{"compound": "chd adsorbed on Al-terminated RuAl(100) precovered with 9.3 Al per nm²", "system": "1.07 nm² cell, chd: 1,3-cyclohexadiene", "method": "r2SCAN+rVV10//rev-vdW-DF2", "remark": "the same calculation in rev-vdW-DF2 missed its lab check on clean surfaces", "adsorption energy (negative if bound) [eV]": -1.70, "change in adsorption energy from the clean surface (positive if weaker) [eV]": -0.01}
{"compound": "amorphous In-Ga-Zn-O (In:Ga:Zn = 1:3:6)", "system": "Ga atom (bonded to 4 O; 2.21 Å from the defect) at interstitial H (charge -1; as H on metal; nearest metals Ga at 1.7 Å, Zn at 1.8 Å, Ga at 2.2 Å, Ga at 2.6 Å and In at 3.5 Å)", "method": "r2SCAN", "remark": "such values missed their lab check; a learned potential made the glass; usually not the lowest form at this charge", "quadrupole coupling C_Q of ⁷¹Ga [MHz]": 11.4, "field-gradient asymmetry η": 0.62}
{"compound": "3C-SiC", "system": "nearest-neighbor O_C–O_C pair, in its lowest form at each charge", "method": "HSE06", "remark": "not checked against measurements", "relaxation volume (charge +2, Fermi level at the valence band top) [Å³]": 1.1, "relaxation volume (charge +2, Fermi level at the conduction band bottom) [Å³]": 0.3, "slope of the formation energy with tensile biaxial strain in the (001) plane (charge +2, Fermi level at the valence band top, minimum over orientations) [meV/%]": -80, "slope of the formation energy with tensile biaxial strain in the (001) plane (charge +2, Fermi level at the valence band top, maximum over orientations) [meV/%]": 97, "slope of the formation energy with tensile strain under uniaxial stress along [110] (charge +2, Fermi level at the valence band top, minimum over orientations) [meV/%]": -187, "slope of the formation energy with tensile strain under uniaxial stress along [110] (charge +2, Fermi level at the valence band top, maximum over orientations) [meV/%]": 102}
{"compound": "amorphous Si3N4 film surface with NH2 and NH site densities of 4.3 and 4.3 nm⁻², respectively", "system": "reaction [C6H5S]* + HfCp(NMe2)3 → NMe2* + [C6H5S]Hf(C5H5)(NMe2)2 (HfCp(NMe2)3 = (cyclopentadienyl)tris(dimethylamido)hafnium) at a full inhibitor layer of benzenethiol (bound by PhSH + NH2* → C6H5S* + NH3; 3.4 per nm²), less one molecule per cell,, 1.16 nm² cell, gas at 10 Pa", "method": "transition-state theory on r2SCAN+rVV10", "remark": "not checked against measurements; from a constrained structure, not a true saddle; its edge-sharing tetrahedra may be unusually reactive; one patch of a glass that a learned potential made; the slab has a lower form; with estimated vibrations", "log10 of the prefactor of the reaction from the adsorbed state in s⁻¹ (250 °C)": 9.9, "log10 of the rate constant of the reaction from the adsorbed state in s⁻¹ (250 °C)": -29.8}
{"compound": "a-InGaZnO4 cooled at a rate of 3 × 10¹² K/s", "system": "H atom (neighbours Zn at 1.60 Å (which has 3 O), In at 1.96 Å (4 O); nearest O at 2.30 and 2.53 Å) at an O vacancy holding one H (charge -1; as H on metal; the missing O was bonded to 2 In and 1 Zn; nearest metals In at 1.8 Å, In at 1.8 Å, Zn at 2.0 Å, Ga at 3.0 Å and Ga at 3.4 Å)", "method": "LAK on r2SCAN geometries", "remark": "such values missed their lab check, which had only other elements; a learned potential made the glass; metals trap two of the electrons, and in HSE06 such forms are almost never as stable as charge +1", "quadrupole coupling C_Q of ²H [MHz]": 0.067, "field-gradient asymmetry η": 0.33}
{"compound": "HfZrO4", "space_group": "Pc, monoclinic", "system": "nearest-neighbor C_O–V_O pair, polar orthorhombic phase, Hf and Zr in alternate (001) planes, charge +2, on the O site with 2 Hf at 2.04 to 2.14 Å and 1 Zr at 2.17 Å and the O site with 2 Zr at 2.03 to 2.16 Å and 1 Hf at 2.13 Å, atom: O with 1 C at 1.57 Å, 1 Hf at 2.13 Å and 2 Zr at 2.14 to 2.21 Å, 1.6 Å from the defect", "method": "PBEsol ΔSCF on r2SCAN geometries", "remark": "such values missed their lab check", "core-level O 1s binding-energy shift (relative to the same site in the perfect crystal) [eV]": 1.79, "core-level O 1s binding-energy shift (relative to the mean over O's sites in the perfect crystal) [eV]": 1.56}
{"compound": "fluorinated monoclinic ZrO2(-111), with 18.0 F per nm²", "system": "etch step HCl(g) → Cl (on 1 Zr) + H (on 1 O) (HCl splitting its H-Cl bond, starting over Zr and O), 1.33 nm² cell", "method": "r2SCAN+rVV10", "remark": "the saddle covers only a later part of the step; the surface is metastable, as it has a lower form; charges from the smooth valence density", "Bader charge of the reacting O atom at the transition state [e]": -1.31, "Bader charge of the reacting Zr atom at the transition state [e]": 2.77, "Bader charge of the reacting Cl atom at the transition state [e]": -0.53, "Bader charge of the reacting H atom at the transition state [e]": 0.55}
{"compound": "Co(CO)2(NO)(a) → Co(CO)(NO)(a) + CO(a), CoAl(110), Al/Co termination", "method": "harmonic transition-state theory on r2SCAN+rVV10//rev-vdW-DF2", "remark": "the same calculation in rev-vdW-DF2 missed its lab check on barriers; the energy of spin polarization is rev-vdW-DF2's; the slab's lower magnetic state isn't used", "log10 of the forward rate constant in s⁻¹ (200 °C)": 9.8, "log10 of the forward rate constant in s⁻¹ (300 °C)": 10.3, "log10 of the forward rate constant in s⁻¹ (400 °C)": 10.6, "log10 of the backward rate constant in s⁻¹ (300 °C, per site at unit coverages)": 6.2}
{"compound": "Ru(0001), with a quarter layer of O in hcp hollows (2×2)", "system": "C atom (bonded to O and Ru of the surface) of reacted CF (split into CO (with O from the slab, on Ru) and F (on Ru)), coverage 0.99 per nm²", "method": "RPBE ΔSCF on r2SCAN+rVV10 geometries", "remark": "its lab check passed, but had no case like this; other products may be lower", "core-level C 1s binding energy (from the Fermi level, calibrated to one measured line) [eV]": 285.44}
{"compound": "β-Ga2O3", "system": "Te_O defect, on the O site with 3 Ga neighbours at a mean 1.91 Å, net spin 0 μB at charge +6 and 1 μB at charge +5, in a metastable form at charge +6", "method": "DD-r2SCAN + one-dimensional multiphonon theory with HSE06 coupling", "remark": "it has rearranged away from the named sites; the same atoms are lower as another defect; one charge is never the lowest (negative U); an unsure charge correction; from an extrapolated curve; other routes probably dominate; such values missed their lab check badly, and real capture can be far faster", "direct multiphonon capture cross-section at 300 K (electron capture at charge +6) [cm²]": 9.3e-19}
{"compound": "gaseous GeMe2I⁻", "system": "singlet, anion of: iododimethylgermanium", "method": "ωB97X-D3(BJ)", "zero-point energy [eV]": 1.970}
{"compound": "rocksalt-structured MgO/BeO superlattice with (001) interfaces", "system": "2 and 2 cation planes in turn, stress-free, space group P4/nmm, pseudocubic axes a ≤ b", "method": "PBEsol on r2SCAN+rVV10 geometries", "remark": "this method missed its lab check; the rock-salt cell is probably only metastable; the structure is a saddle, not a minimum", "optical permittivity along a": 3.54, "optical permittivity along b": 3.54, "optical permittivity along c": 3.35}
{"compound": "the gas-phase reaction AlMe3(NHMe2) → AlMe3 + HNMe2", "method": "ωB97M(2)//PBE0-D3(BJ)", "remark": "this method missed its lab check", "bond dissociation enthalpy at 298 K [kJ/mol]": 116.5}
{"compound": "clean CoSi2(111) with the surface stacking sequence Si/Co/Si", "system": "C atom (bonded to 2 H, N and C; one of 4 alike) of intact adsorbed Hf(NEtMe)4, coverage 0.91 per nm²", "method": "PBEsol ΔSCF on r2SCAN+rVV10 geometries", "remark": "not checked against measurements; the hole is probably overscreened in this small cell; a charge-transfer final state, so the main line may lie higher", "core-level C 1s binding-energy shift (relative to C bonded to 2 H, N and C in gaseous Hf(NEtMe)4, after adding the adsorbate-free surface's work function) [eV]": 0.67}
{"compound": "aqueous cleavage of the Si-C bond of Si(OH)3-CH2SiH3 (a cluster model of SiC or SiCO) by water (helped by ethylenediamine)", "system": "3 further explicit waters, etchant at 1 mol/L, an alternative to the lowest path found, associative path", "method": "PBE0-D3(BJ)/SMD//B3LYP-D4", "remark": "this method missed its lab check", "Gibbs energy barrier at 25 °C (largest rise from the reactants or any minimum reached first) [kJ/mol]": 130.3}
{"compound": "gaseous IrMeCl", "system": "name: chloro(methyl)iridium", "method": "PBE0-D3(BJ)//ωB97X-D3(BJ)", "remark": "not checked against measurements; includes a large, rough spin-orbit shift; a ground state's spin is unsure", "adiabatic electron affinity (the anion is rearranged) [eV]": 2.29}
{"compound": "aqueous reaction B(NH2)2(NHB(OH)2) + H3PO4 → B(NH2)3 + P(O)(OH)2(OB(OH)2)", "system": "undissociated molecules at 1 mol/L in pure water, no explicit solvent", "method": "r2SCAN-D4/SMD//B3LYP-D4", "remark": "checked against only a few measurements", "Gibbs energy of reaction at 25 °C [kJ/mol]": -19.2}
{"compound": "Cl dopant at the O site of amorphous In-Zn-O with cation ratio In:Zn = 2:1", "system": "at an O site originally bonded to In at 2.05 Å, In at 2.10 Å, In at 2.20 Å, In at 2.34 Å, Fermi level at the conduction band minimum, against ½Cl2 and ½O2", "method": "HSE06 (relaxed in HSE06)", "remark": "a learned potential made the glass; not checked against measurements; one site in one model; includes a lasting rearrangement of the glass", "formation energy (charge +1) [eV]": 0.90, "formation energy (charge -1) [eV]": 4.05}
{"compound": "single Pd atom on suspended pristine single-layer 1H-MoS2, 6% biaxial tension applied", "method": "rev-vdW-DF2 on r2SCAN+rVV10 geometries", "remark": "the same calculation in r2SCAN+rVV10 missed its lab check", "binding energy (at its deepest site, against the free atom, positive if bound) [eV]": 2.68, "energy relative to the free atom (at the transition state for passing through) [eV]": -0.31}
{"compound": "clean Mo(110) surface", "system": "surface Mo atom (bonded to 10 Mo, and to S of the adsorbate; level with the adsorbate-free surface's top heavy atom; one of 3 alike) beside reacted H2S (split into S (on Mo) and 2 × H (on Mo)), coverage 0.89 per nm²", "method": "r2SCAN on r2SCAN+rVV10 geometries", "remark": "other products may be lower", "Bader charge of Mo (ground state) [e]": 0.18, "Bader charge of Mo (with the core hole, counting its charge) [e]": -0.27}
{"compound": "an isolated pair of neutral Cr and Ge atoms", "system": "lowest electronic state found, head-on collision, by centre-of-mass energy", "method": "scalar-relativistic MP2", "remark": "not checked against measurements", "distance of closest approach (at 1000 eV) [Å]": 0.535, "distance of closest approach (at 3000 eV) [Å]": 0.3778}
{"compound": "borophosphosilicate glass with three B and two P to 14 Si (modelled as Si28B6P4O75)", "system": "reaction P-O + NH3 → P-NH2 + H-O of one molecule with one P-O bond, at one 1.58 Å bond picked as typical, with the attacked P bonded to 4 O, and the leaving O to 1 B and 1 P at an angle of 140° to the bond, in the product", "method": "r2SCAN+rVV10", "remark": "the glass is a bond-switching model; other bonds change too", "distance from the attacked P to the leaving O [Å]": 3.37, "distance from the attacked P to the molecule's N [Å]": 1.59, "distance from the molecule's N to the transferred H [Å]": 3.53, "distance from the leaving O to the transferred H [Å]": 0.99}
{"compound": "the first transition state in the aqueous cleavage of the Si-Si bond of SiH(OH)-Si on an edge of a ten-atom cage cut from silicon and capped with H, as on a (100) face (a cluster model of silicon) by OH⁻", "system": "3 further explicit waters, etchant at 1 mol/L, associative path; at this point: Si-O forms and H transfer", "method": "ωB97M-V/SMD//B3LYP-D4", "Si-Si Wiberg bond order (bond to the leaving group)": 0.93, "intrinsic atomic orbital charge on the central Si [e]": 0.76, "intrinsic atomic orbital charge on the leaving Si [e]": 0.00, "Si-O Wiberg bond order (forming bond)": 0.12}
{"compound": "(Zn, Si)-codoped w-GaN with Zn on 8.33% and Si on 8.33% of cation sites", "system": "(0001) film at -2% biaxial strain, one quasi-random Ga40Zn4Si4N48 cell, single domain", "method": "r2SCAN", "remark": "the same calculation in r2SCAN+rVV10 missed its lab check", "piezoelectric constant d33,f of a clamped film (along its normal) [pm/V]": 1.04}